DFT results

InSbS3 (C2/m)
functional: r2SCAN+D3(BJ)-ATM
effective mass of electrons: 0.47 m_e

Cd2CsPbRbSe4 (Cm, no. 8)
functional: DFT-HSE06
effective mass of electrons: 0.45 m_e

In3BNP3 (Cm)
functional: DFT-PBEsol
remark: doubtful: the gap is so narrow that the bands may be inverted
effective mass of electrons: 0.15 m_e

Ag4Zn2TiGeSe8 (C2)
functional: DFT-PBEsol
effective mass of electrons: 0.14 m_e

Cd2Si2PAs3 (C2)
functional: DFT-HSE06
effective mass of electrons: 0.14 m_e

BrCl3Cs2F2Ge (Fmm2, no. 42)
functional: DFT-PBEsol
effective mass of electrons: 0.69 m_e

InBN2 (I-42d)
functional: DFT-r2SCAN
effective mass of electrons: 0.32 m_e

Cl5CsPb2 (Immm, no. 71)
functional: DFT-r2SCAN
effective mass of electrons: 0.47 m_e

MgNa2Se4Zr (P2/m, no. 10)
functional: TM
effective mass of electrons: 0.46 m_e

Cl6Na2Zr (R-3, no. 148), two-dimensional (2D) nanosheet, 2 monolayers
functional: HSE06+D3(BJ)
remark: doubtful: the result may have an error that comes from the set-up or the analysis
effective mass of electrons: 2.57 m_e

AgH4Tl3 (Imm2, no. 44)
functional: EV93
effective mass of electrons: 0.36 m_e

Cd4TeS2Se (Cm)
functional: WC
remark: doubtful: the gap is so narrow that the bands may be inverted
effective mass of electrons: 0.06 m_e

InS3Sc (P21/m, no. 11), two-dimensional (2D) nanosheet, layer count 1
functional: HSE06+D3
effective mass of electrons: 0.65 m_e

AuGaS2 (Ibam, no. 72)
functional: revTPSS
effective mass of electrons: 0.25 m_e

AsCrTe (P213, no. 198)
functional: TASK
effective mass of electrons: 1.28 m_e

AlGaIn2Se4 (Pm, no. 6)
functional: DFT-r2SCAN
effective mass of electrons: 0.27 m_e

F12PbPt2Sr (R-3m, no. 166)
functional: DFT-r2SCAN
remark: doubtful
effective mass of electrons: 1.41 m_e

CsIO6Pd (P312, no. 149)
functional: DFT-r2SCAN
effective mass of electrons: 2.12 m_e

AtCd4Cl7 (P1, no. 1)
functional: HISS+SOC
effective mass of electrons: 0.43 m_e

F3HMgRb2 (Immm, no. 71)
functional: DFT (LDA)
effective mass of electrons: 0.70 m_e

GeSb2Se4 (Cm, no. 8)
functional: r2SCAN+rVV10
remark: doubtful: the gap is so narrow that the bands may be inverted
effective mass of electrons: 0.67 m_e

Cs2SnCl4I2 (I4/mmm)
functional: rSCAN
effective mass of electrons: 0.50 m_e

Br4CoCr3Te4 (P1, no. 1)
functional: rVV10
remark: doubtful
effective mass of electrons: 0.67 m_e

Ca3P3S2TeY3 (Cm, no. 8)
functional: DFT-PBEsol
remark: doubtful
effective mass of electrons: 0.29 m_e

In2SeTe (P-3m1, no. 164), two-dimensional (2D) nanosheet, 2 monolayers
functional: r2SCAN+D3(BJ)
effective mass of electrons: 0.16 m_e

S4SnZr (C2/c, no. 15), two-dimensional (2D) nanosheet, layer count 1
functional: GLLB-SC
effective mass of electrons: 0.53 m_e

Au2F8Sn (P-1, no. 2), two-dimensional (2D) nanosheet, layer count 1
functional: HISS
remark: doubtful
effective mass of electrons: 2.59 m_e

BiCaMg2P (P3m1, no. 156)
functional: DFT-r2SCAN
effective mass of electrons: 0.39 m_e

CdHgS3Zn (Cc, no. 9)
functional: rev-vdW-DF2
effective mass of electrons: 0.09 m_e

Al2S2Se (I41md, no. 109)
functional: mBEEF
effective mass of electrons: 0.46 m_e

SrHN (Cmcm)
functional: DFT-r2SCAN
effective mass of electrons: 0.33 m_e

CdO6Sn2Zn (R3, no. 146)
functional: mTASK
effective mass of electrons: 0.23 m_e